DFT results

We ran DFT (r2SCAN) on rhombohedral BaMg2Zn2Ge2 [R-3m] and found that its near-Fermi-level density of states (DOS, window half-width ≈ 0.2 eV) is 0.222 states/eV per atom.
When the (010) orthorhombic SnGe3 surface [Imm2] (13.7 Å layer with hydrogen surface passivation) is calculated with DFT (PBEsol), the near-Fermi-level density of states (DOS, window half-width ≈ 0.2 eV) is 0.029 states/eV per atom.
We ran DFT (PBEsol) on the (110) tetragonal Pt3Ag2 surface [I4/mmm] (film 3.9 angstroms in thickness) (remark: doubtful) and found that its near-Fermi-level density of states (DOS, window half-width ≈ 0.2 eV) is 1.257 states/eV per atom.
When the (110) tetragonal Hf3MnIr2 surface [P4/mmm] (film 4.6 angstroms in thickness) is calculated with HSE03 (remark: doubtful), the near-Fermi-level density of states (DOS, window half-width ≈ 0.2 eV) is 0.717 states/eV per atom and the spin polarisation of the electronic states near the Fermi level is -12.59 %.
When a two-dimensional (2D) nanosheet of rhombohedral SbSe2 [R-3m] (layer count 2) is calculated with DFT-LDA, the near-Fermi-level density of states (DOS, window half-width ≈ 0.2 eV) is 0.635 states/eV per atom.
When the (010) surface of HfNbTi2C4 [Cm] (6.3 Å film) is calculated with rev-vdW-DF2, the near-Fermi-level density of states (DOS, window half-width ≈ 0.2 eV) is 0.463 states/eV per atom.
We ran HSEsol+SOC on tetragonal LaTa2Ru3 [P4/mmm] and found that its near-Fermi-level density of states (DOS, window half-width ≈ 0.2 eV) is 0.548 states/eV per atom.
We ran DFT (PBEsol) on the (110) cubic Ti3Ir surface [Fm-3m] (film 11.0 angstroms in thickness) and found that its near-Fermi-level density of states (DOS, window half-width ≈ 0.2 eV) is 1.571 states/eV per atom.
We ran r2SCAN+rVV10 on the (11-20) surface of Ru2CoNi2Al3 [R3m] (8.2 Å film) and found that its near-Fermi-level density of states (DOS, window half-width ≈ 0.2 eV) is 0.522 states/eV per atom, its spin polarisation of the electronic states near the Fermi level is -23.31 % and its largest atomic spin magnetic moment is 2.229 μ_B.
When a (110) film of FeSi (about 14 Å thick, with Os for the outermost Fe) is calculated with HISS, the near-Fermi-level density of states (DOS, window half-width ≈ 0.2 eV) is 0.158 states/eV per atom.
When the (101) L10 VPt surface (film 11.0 angstroms in thickness) is calculated with DFT-LDA, the near-Fermi-level density of states (DOS, window half-width ≈ 0.2 eV) is 0.971 states/eV per atom.
We ran BEEF-vdW on a (10-10) film of HfAgZn (about 13 Å thick (on the ordered crystal's own axes)) and found that its near-Fermi-level density of states (DOS, window half-width ≈ 0.2 eV) is 0.778 states/eV per atom.
When the (11-20) surface of Ti4SnC2P [P-6m2] (4.7 Å film) is calculated with hybrid DFT (HSE06), the near-Fermi-level density of states (DOS, window half-width ≈ 0.2 eV) is 0.401 states/eV per atom.
When tetragonal CoNi2Al2 [I4/mmm] is calculated with r2SCAN+rVV10 (remark: doubtful), the near-Fermi-level density of states (DOS, window half-width ≈ 0.2 eV) is 0.475 states/eV per atom.
We ran HSEsol on hexagonal CaHg2 [P6/mmm] and found that its near-Fermi-level density of states (DOS, window half-width ≈ 0.2 eV) is 0.387 states/eV per atom and its Fermi-surface average of vF is 7.255 10⁵ m/s.
We ran hybrid DFT (HSE06) on the (10-10) trigonal Zr2Ni4InGa surface [P-3m1] (film 7.2 angstroms in thickness) and found that its near-Fermi-level density of states (DOS, window half-width ≈ 0.2 eV) is 0.463 states/eV per atom.
When the (110) surface of AgCu5 [Amm2] (6.7 Å film) is calculated with DFT (PBEsol), the near-Fermi-level density of states (DOS, window half-width ≈ 0.2 eV) is 0.323 states/eV per atom.
When tetragonal WSi [P4/nmm] is calculated with DFT-LDA, the near-Fermi-level density of states (DOS, window half-width ≈ 0.2 eV) is 0.250 states/eV per atom and the Fermi-surface average of vF is 4.664 10⁵ m/s.
When the (11-20) hexagonal Mg4Pt2GaGe surface [P-6m2] (film 10.9 angstroms in thickness) is calculated with DFT (PBEsol) (remark: doubtful), the near-Fermi-level density of states (DOS, window half-width ≈ 0.2 eV) is 0.399 states/eV per atom.
We ran hybrid DFT (HSE06) on YMnSiN [P4/nmm] and found that its near-Fermi-level density of states (DOS, window half-width ≈ 0.2 eV) is 0.302 states/eV per atom, its spin polarisation of the electronic states near the Fermi level is -25.16 % and its largest atomic spin magnetic moment is 2.611 μ_B.
We ran DFT (PBEsol) on the (110) orthorhombic La2AgCu surface [Pmc21] (film 3.7 angstroms in thickness) and found that its near-Fermi-level density of states (DOS, window half-width ≈ 0.2 eV) is 1.457 states/eV per atom.
We ran hybrid DFT (HSE06) on a (100) film of MgLa2Ga2 (about 8 Å thick (on the ordered crystal's own axes), with Al for the outermost Ga) and found that its near-Fermi-level density of states (DOS, window half-width ≈ 0.2 eV) is 1.021 states/eV per atom.
When the (110) orthorhombic Ir3Ni surface [Pmmm] (film 8.7 angstroms in thickness) is calculated with TM, the near-Fermi-level density of states (DOS, window half-width ≈ 0.2 eV) is 1.272 states/eV per atom.
When the (10-10) trigonal Hf4CN3 surface [P-3m1] (film 8.2 angstroms in thickness) is calculated with DFT (PBEsol), the near-Fermi-level density of states (DOS, window half-width ≈ 0.2 eV) is 0.469 states/eV per atom.
We ran SG4 on orthorhombic ScZr2Bi [Cmcm] and found that its near-Fermi-level density of states (DOS, window half-width ≈ 0.2 eV) is 0.956 states/eV per atom.
We ran DFT (r2SCAN) on a (001)-oriented slab of ScTiIr (approximately 8 Å thick, indexed in the ordered unit cell, with La on the outermost Sc sites) and found that its near-Fermi-level density of states (DOS, window half-width ≈ 0.2 eV) is 0.844 states/eV per atom, its spin polarisation of the electronic states near the Fermi level is -3.82 % and its largest atomic spin magnetic moment is 0.558 μ_B.
We ran optB88-vdW on the (100) tetragonal PdZn3 surface [I4/mmm] (film 5.5 angstroms in thickness) and found that its near-Fermi-level density of states (DOS, window half-width ≈ 0.2 eV) is 0.370 states/eV per atom.
When the (101) tetragonal BaMn2C2 surface [I4/mmm] (film 10.2 angstroms in thickness) is calculated with DFT (r2SCAN), the near-Fermi-level density of states (DOS, window half-width ≈ 0.2 eV) is 0.594 states/eV per atom, the spin polarisation of the electronic states near the Fermi level is -18.13 % and the largest atomic spin magnetic moment is 2.916 μ_B.
When TiFeCuAl [F-43m] is calculated with rMS-RPBEl, the near-Fermi-level density of states (DOS, window half-width ≈ 0.2 eV) is 0.737 states/eV per atom and the Fermi-surface average of vF is 3.383 10⁵ m/s.
When the (100) surface of VPt4 [I4/m] (9.2 Å film) is calculated with hybrid DFT (HSE06), the near-Fermi-level density of states (DOS, window half-width ≈ 0.2 eV) is 0.467 states/eV per atom.
We ran hybrid DFT (HSE06) on the (110) cubic ScZrRuIr surface [F-43m] (film 9.1 angstroms in thickness) (remark: doubtful) and found that its near-Fermi-level density of states (DOS, window half-width ≈ 0.2 eV) is 0.485 states/eV per atom.
We ran vdW-DF-cx on the (110) orthorhombic CaPtAl4 surface [Cmcm] (film 12.1 angstroms in thickness) and found that its near-Fermi-level density of states (DOS, window half-width ≈ 0.2 eV) is 0.370 states/eV per atom.